Simulation summary

Calculations on LaRu₂AsP in I4mm, no. 107 with MS1 yield an electronic density of states near the Fermi level (within about 0.2 eV) of 0.464 states/eV per atom.

With r2SCAN+SOC, we obtain for Pd₃FeCu₂ in P4/mmm, no. 123 an electronic density of states near the Fermi level (within about 0.2 eV) of 0.385 states/eV per atom, a largest on-site spin moment of 3.426 μ_B and a maximum magnitude of the site-projected orbital moment of 0.048 μ_B.

With DFT (r2SCAN), we obtain for HfTaWMo in Pm, no. 6 an electronic density of states near the Fermi level (within about 0.2 eV) of 0.917 states/eV per atom, a Fermi-surface average of vF of 4.430 10⁵ m/s, a ħω_p (directional average) of 6.174 eV and a ⟨ρλ⟩ (orientational average) of 7.304 10⁻¹⁶ Ω m².

Calculations on TiAlSb in P4/nmm with DFT (r2SCAN) yield an electronic density of states near the Fermi level (within about 0.2 eV) of 0.734 states/eV per atom, a ħω_p (directional average) of 4.367 eV, a ħω_p,ab of 4.925 eV, a ħω_p,c of 2.949 eV, a ⟨ρλ⟩ (orientational average) of 11.83 10⁻¹⁶ Ω m² and a product of resistivity and electron mean free path in the ab plane of 9.737 10⁻¹⁶ Ω m².

With DFT (PBEsol), we obtain for NbZn2Ag in P4/mmm an electronic density of states near the Fermi level (within about 0.2 eV) of 0.382 states/eV per atom, a Fermi-surface average of vF of 6.084 10⁵ m/s, a Voigt–Reuss–Hill shear modulus of 52.99 GPa, a modulus of elasticity (Hill average) of 140.8 GPa, a C11 of 224.4 GPa and a C12 of 85.54 GPa.

Calculations on VS in Pnma (+0.5% biaxial strain in the (001) plane) with DFT (PBEsol) yield an electronic density of states near the Fermi level (within about 0.2 eV) of 0.903 states/eV per atom, an E_strain of 0.555 meV atom⁻¹ and an average of the two in-plane principal stresses (tension taken as positive) of 1.379 GPa.

With SOGGA11, we obtain for SrAu₂In in R3̄m, no. 166 an electronic density of states near the Fermi level (within about 0.2 eV) of 0.449 states/eV per atom and a Fermi-surface average of vF of 8.751 10⁵ m/s.

With HSE06+D3(BJ), we obtain for MgNbI₄ in R3̄m, no. 166 (remark: doubtful: a missing or small moment may come from starting with too little spin, or none) an electronic density of states near the Fermi level (within about 0.2 eV) of 0.327 states/eV per atom.

With hybrid DFT (HSE06), we obtain for NaO₃ in Imm2, no. 44 an electronic density of states near the Fermi level (within about 0.2 eV) of 0.216 states/eV per atom and a Fermi-surface average of vF of 3.483 10⁵ m/s.

With hybrid DFT (HSE06), we obtain for HgSnSe in Cmme, no. 67 an electronic density of states near the Fermi level (within about 0.2 eV) of 0.083 states/eV per atom.

With hybrid DFT (HSE06), we obtain for La₂Co₂Al in Immm, no. 71 an electronic density of states near the Fermi level (within about 0.2 eV) of 0.579 states/eV per atom, a Voigt–Reuss–Hill shear modulus of 19.57 GPa, a modulus of elasticity (Hill average) of 53.83 GPa, a polycrystalline Poisson's ratio ν (Hill average) of 0.375, a polycrystalline longitudinal elastic wave velocity vl of 3.784 km/s and a transverse sound velocity vt of the polycrystalline aggregate of 1.692 km/s.

Calculations on ZrNi₂Cu₃ in P6/mmm, no. 191 with DFT (r2SCAN) yield an electronic density of states near the Fermi level (within about 0.2 eV) of 0.532 states/eV per atom, a ħω_p (directional average) of 4.243 eV, a ħω_p,ab of 3.422 eV, a ħω_p,c of 5.531 eV, a ⟨ρλ⟩ (orientational average) of 12.96 10⁻¹⁶ Ω m² and a product of resistivity and electron mean free path in the ab plane of 18.52 10⁻¹⁶ Ω m².